Compound; Symmetry; System; Method; Remark; Result
Pt; Fm-3m, #225; freestanding 3.05-nm-thick (110)-oriented thin film, 22-atomic-layer-thick film; DFT (PBEsol); this method missed its lab check on elements' work functions; Φ 5.41 eV
clean molybdenum (110) surface; -; inhibitor layer of trimethylamine (bound by NMe3 → C3H8N* + ½ H2), 0.7 molecules per nm² in a 1.54 nm² surface cell; r²SCAN+rVV10; its electronic state is in doubt; workfunction 4.03 eV
Si2Ti; Fddd, #70; freestanding 0.21-nm-thick (001)-oriented thin film, 1 atomic layer thick, axes chosen so that a < b < c; PBEsol on rescaled r²SCAN geometries; this method missed its lab check on elements' work functions; Φ 4.11 eV
NH2 adlayer on the Mo/Si-terminated (110) surface of tetragonal MoSi2; -; 1.25 nm² surface supercell; rev-vdW-DF2; the surface itself rearranges; "surface work function at 11.2 adsorbates/nm² 2.83 eV; average net Bader charge on each adsorbate at 11.2 nm^-2 -0.68 e; surface work function at 12.8 adsorbates/nm² 2.93 eV; average net Bader charge on each adsorbate at 12.8 nm^-2 -0.67 e; surface work function at 14.4 adsorbates/nm² 2.84 eV; average net Bader charge on each adsorbate at 14.4 nm^-2 -0.67 e"